P at the Σ9 symmetric tilt boundary with GB plane (114) and tilt axis [1-10] in bcc Mo, most stable site, one solute atom per 0.84 nm²; r²SCAN; shortest P-Mo distance from the solute 2.48 Å; Bader charge of the P solute -1.21 e; Voronoi volume of the P solute 13.9 Å³
amorphous InGaZnO4 generated with a cooling rate of 270 K/ps, Zn atom (neighbours O at 1.96, 2.02, 2.08 and 2.10 Å; H at 1.97 Å; nearest metal Ga at 3.26 Å; 1.97 Å from the defect) at interstitial H (charge 0; as H on metal; nearest metals Zn at 1.8 Å, Zn at 2.0 Å, In at 2.3 Å, Ga at 2.7 Å and Ga at 3.1 Å); LAK on r2SCAN geometries (remark: a learned potential made the glass; this form is never the stable one in HSE06); net s spin on the atom (in its PAW sphere) -0.002 electrons; net p spin on the atom (in its PAW sphere) 0.000 electrons; net d spin on the atom (in its PAW sphere) 0.027 electrons
isolated system of one neutral aluminum atom and one neutral tantalum atom, lowest electronic state found, head-on collision, by centre-of-mass energy; scalar-relativistic PBE0 (remark: not checked against measurements; lacks spin-orbit coupling, which matters here); distance of closest approach (at 1 eV) 1.945 Å; distance of closest approach (at 3 eV) 1.814 Å; distance of closest approach (at 10 eV) 1.571 Å; distance of closest approach (at 30 eV) 1.311 Å; distance of closest approach (at 100 eV) 1.031 Å
Ge-for-Sn substitution in suspended single-layer SnS with puckered (phosphorene-like) structure; r2SCAN+rVV10 (remark: a lower bound, as the guest's own compounds aren't counted; not checked against measurements); formation energy when neutral (Sn-rich, with Ge from diamond-structure Ge) 0.49 eV; formation energy when neutral (S-rich, with Ge from diamond-structure Ge) -0.28 eV
Si-O bond-breaking step in wet etching of Hf silicate by aqueous HF plus H3O⁺ (cluster model Si(OH)3-OHf(OH)3), 3 further explicit waters, etchant at 1 mol/L, its parts already together, associative path; LC-ωPBE-D3(BJ)/SMD//B3LYP-D4 (remark: this method missed its lab check; a structure keeps a stray imaginary mode; includes the metal's uptake of water; the metal may hold too few waters; forms with a further bridge, which can be much lower, were left out); Gibbs energy of the first transition state relative to the separated reactants (Si-F forms and H transfer, 25 °C) -45.3 kJ/mol
Sn-O scission intermediate (SnO2 model cluster: Sn(OH)3-OSn(OH)3, etchant: HCl, solvent: water), 3 further explicit waters, etchant at 1 mol/L, its parts already together, a path on which the metal first binds the new group; at this point: with the bond whole and a new group other than water on the metal; B3LYP-D4/C-PCM; Sn-O distance (bond to the leaving group) 2.118 Å; Sn-Cl distance (new bond) 2.438 Å; angle between the new bond and the bond to the leaving group 91 degrees
amorphous In-Ga-Zn-O (In:Ga:Zn = 1:3:2), O atom (bonded to 2 Ga and 1 Zn; 3.71 Å from the defect) at an O vacancy holding one H (charge -1; as H on metal; the missing O was bonded to 1 In and 2 Ga; nearest metals Ga at 1.8 Å, Ga at 2.0 Å, Ga at 2.8 Å, In at 3.0 Å and Zn at 3.3 Å); HSE06 on r2SCAN geometries (remark: such values missed their lab check; a learned potential made the glass; metals trap two of the electrons, and in HSE06 such forms are almost never as stable as charge +1; includes a lasting rearrangement of the glass); quadrupole coupling C_Q of ¹⁷O 5.34 MHz
Si-terminated bare CoSi2(111) surface (outermost trilayer Si-Co-Si), O atom (bonded to 2 H, and to Si of the surface) of intact adsorbed H2O, coverage 0.91 per nm²; r2SCAN on r2SCAN+rVV10 geometries; Bader charge of O (ground state) -1.39 e; Bader charge of O (with the core hole, counting its charge) -1.07 e; adsorbate's gain of Bader electrons with the core hole (which overstates the charge transfer) 0.52
the reaction Mo(N(CH3)2)3* → Mo(N(CH3)2)2* + N(CH3)2* on Mo/N-terminated β-Mo2N(001); rev-vdW-DF2 (remark: this method puts whole depositions too far uphill); reaction energy (each species adsorbed separately) 0.08 eV
Mo/Cu(100) (single Mo adatom, 0.25 ML N); r2SCAN+rVV10 (remark: this method missed its lab check on metal adatoms; the added element's arrangement is assumed; one such structure, met by chance); adsorption energy from the free atom, once it has entered or rearranged the surface -4.881 eV
Mg substituting for Ti in amorphous Ti42Si8N50, mean over sites; RPBE on r2SCAN geometries (remark: not checked against measurements; a learned potential made the glass; some hops don't start from their lowest state; some hops differ from the host atom's; only 2 sites gave a value; sites were chosen for an easy hop of the host's atom); binding energy to a neighbouring Ti vacancy (positive if they attract) 0.02 eV
(-111) facet of monoclinic HfO2 bearing 2.3 terminal and 2.3 bridging hydroxyl (OH) groups per square nanometer, reaction MoO2Cl2 → MoO2Cl* + Cl*, 1.31 nm² cell; r2SCAN+rVV10 (remark: other bonds change too); length of the new Mo-O bond in the product 1.88 Å; length of the new Cl-Hf bond in the product 2.48 Å
beta-CSi, nitrogen–vacancy defect pair (N_{C}–V_{C}), 3C polytype, charge 0, spin 1/2, about Cs symmetry, nucleus: Si with 4 C at 1.88 to 1.89 Å, 3.05 Å from the atom with the most spin, mean of 2 alike; HSE06 (remark: the isotropic part lacks core polarization); isotropic ²⁹Si hyperfine coupling a -9.48 MHz; axial ²⁹Si hyperfine coupling b (A∥ = a + 2b) -1.34 MHz
interstitial H in amorphous Ga-Zn-O with an Ga/Zn atomic ratio of 1/1, 162-atom sample no. 1; HSE06 + transition-state theory with r2SCAN prefactors (remark: a learned potential made the glass; the activation energy is too high, to judge by measurements); log10 of the defect's diffusivity in cm²/s (at 100 °C, Fermi level at the conduction band minimum, with trapping at charge -1) -18.0; log10 of the defect's diffusivity in cm²/s (at 200 °C, Fermi level at the conduction band minimum, with trapping at charge -1) -14.3; log10 of the defect's diffusivity in cm²/s (at 300 °C, Fermi level at the conduction band minimum, with trapping at charge -1) -11.9; log10 of the defect's diffusivity in cm²/s (at 400 °C, Fermi level at the conduction band minimum, with trapping at charge -1) -10.2
clean (0001) surface of ruthenium, surface Ru atom (bonded to 9 Ru, and to S of the adsorbate; 0.1 Å above the adsorbate-free surface's top heavy atom; one of 3 alike) beside adsorbed atomic S, coverage 0.99 per nm²; r2SCAN+rVV10; shortest bond length Ru-Ru 2.59 Å; longest bond length Ru-Ru 2.87 Å; bond length Ru-S (to the adsorbate) 2.30 Å
the fcc Rh(111) / fcc Ir(111) junction, listed from the bottom up, strained by up to 0.6%, close-packed rows parallel; r²SCAN (remark: an idealized interface); net Bader charge per area of the lower Rh 0.5 e/nm²; net Bader charge per area of the upper Ir -0.5 e/nm²
reaction (Cp)* → cyclo[CCHCHCHCH]* + H* on Si-terminated C49-TiSi2(021) (axes a < c < b); rev-vdW-DF2 (remark: this method missed its lab check); activation barrier from the adsorbed reactant 0.86 eV
monoclinic O2Zr (space group P21/c, No. 14), lanthanum at the zirconium position, charge 0, spin 1/2, about C1 symmetry, nucleus: Zr with 7 O at 2.04 to 2.26 Å, 3.18 Å from the atom with the most spin; r2SCAN on HSE06 geometries (remark: a lower, rearranged state exists); quadrupole coupling eQVzz/h of ⁹¹Zr -21.5 MHz; net spin on the atom (in its Voronoi cell) -0.004 electrons
amorphous In-Ga-Zn oxide (In:Ga:Zn = 3:2:1), O atom (bonded to 1 In, 1 Ga and 1 Zn at 1.86 to 2.16 Å), defect-free, quenched sample 1; r2SCAN with semicore states (remark: such values missed their lab check; a learned potential made the glass; the sign means little, as η is near 1); quadrupole coupling C_Q of ¹⁷O 3.44 MHz
isolated system of one neutral hydrogen atom and one neutral aluminum atom, lowest electronic state found, classical scattering by the repulsive part of the potential, by centre-of-mass energy; scalar-relativistic r2SCAN (remark: not checked against measurements); momentum-transfer cross section (at 100 eV) 0.642 Å²; momentum-transfer cross section (at 300 eV) 0.226 Å²; momentum-transfer cross section (at 1000 eV) 0.0631 Å²
octafluorocyclobutane adsorbed on dried amorphous SiO2, with strained, exposed Si and 1.4 free OH per nm², coverage 0.69 per nm², intact; r2SCAN+rVV10 (remark: one small patch, and a learned potential made the glass; the surface is metastable, as it has a lower form); deformation energy of the surface 0.01 eV; deformation energy of the adsorbate 0.02 eV; interaction energy of the deformed adsorbate and surface -0.57 eV; nonlocal dispersion term of the adsorption energy -0.34 eV
single-atom S adsorbate on free-standing puckered GeS monolayer; HSE06 (remark: a charge is only barely stable); most stable charge with Fermi level in mid gap 0.00 e; highest stable charge 1 e; lowest stable charge -1 e
ZrCl4 adsorbed at the bare (101) facet of anatase-phase TiO2, coverage 0.86 per nm², intact; r2SCAN+rVV10 (remark: not checked against measurements); adsorption energy (negative if bound) -2.67 eV
e + SiCl(OH) → Cl + Si(OH)+ + 2e (dissociative ionization, gas phase); CCSD(T)//ωB97X-D3(BJ) (remark: not checked against measurements); thermochemical threshold energy at 0 K 11.23 eV
Ga2O3 (space group C2/m, No. 12), (-201) surface plane, β-gallia-type structure, axes b < c < a, β = 104°, 18.8 Å slab, relaxed in the 1×1 cell, a corrugated cut whose sides interlock by 0.03 Å, with Ga outermost on both sides, for the outermost O atom; r²SCAN; outward displacement from the bulk site 0.27 Å; lateral displacement from the bulk site 0.80 Å; Bader charge -1.25 e; shortest O-Ga distance 1.797 Å
isolated system of one neutral magnesium atom and one neutral rubidium atom, lowest electronic state found, head-on collision, by centre-of-mass energy; scalar-relativistic r2SCAN (remark: not checked against measurements); distance of closest approach (at 1000 eV) 0.4881 Å; distance of closest approach (at 3000 eV) 0.3181 Å
bare Pt(111), reaction [C4H9S]* + Ru(tmm)(CO)3 → [C4H9S]Ru(tmm)(CO)2* + CO (Ru(tmm)(CO)3 = tricarbonyl(trimethylenemethane)ruthenium) at a full inhibitor layer of butanethiol (bound by BuSH → C4H9S* + ½ H2; 5.4 per nm²), less one molecule per cell,, 1.67 nm² cell; r2SCAN+rVV10 (remark: not checked against measurements); reaction energy (from the separated reactants to the separated products) 2.03 eV
wz-Al0.75Sc0.25N with Si and compensating vacancies on 6.25% and 2.08% of the cation lattice sites, respectively, (0001) film at 0% biaxial strain, one quasi-random Al32Sc12Si3N48 cell, single domain; r²SCAN (remark: not checked against measurements); piezoelectric constant e33 2.14 C/m²; piezoelectric constant e31 -0.56 C/m²; piezoelectric constant e15 -0.26 C/m²; piezoelectric constant e31,f of a clamped film -1.59 C/m²
a 6-layer stack of H-MoTe2 in AbA BcB CaC AbA BcB CaC stacking, sites lettered from the bottom, anions in capitals; LDA (remark: not checked against measurements); spacing between the facing atomic planes of layers 1 and 2 (from the bottom) 3.330 Å; spacing between the facing atomic planes of layers 2 and 3 (from the bottom) 3.342 Å; spacing between the facing atomic planes of layers 3 and 4 (from the bottom) 3.344 Å; spacing between the facing atomic planes of layers 4 and 5 (from the bottom) 3.341 Å; spacing between the facing atomic planes of layers 5 and 6 (from the bottom) 3.330 Å
the gas-phase dissociative ionization e⁻ + Ge(OH)3 → Ge(OH)2 + OH⁺ + 2 e⁻; B2GP-PLYP-D3(BJ)//ωB97X-D3(BJ) (remark: not checked against measurements); thermochemical threshold energy at 0 K 15.00 eV
the reaction AlH(N(CH3)2)* → Al(N(CH3)2)* + H* on Al-terminated θ-CuAl2(001); RPBE//rev-vdW-DF2; activation barrier from the adsorbed reactant 0.90 eV
gaseous Sn(OH)⁺, singlet, cation of: hydroxotin; ωB97X-D3(BJ); harmonic wavenumber (mode 1 of 4 in ascending order) 89 cm-1; harmonic wavenumber (mode 2 of 4 in ascending order) 93 cm-1; harmonic wavenumber (mode 3 of 4 in ascending order) 778 cm-1; harmonic wavenumber (mode 4 of 4 in ascending order) 3904 cm-1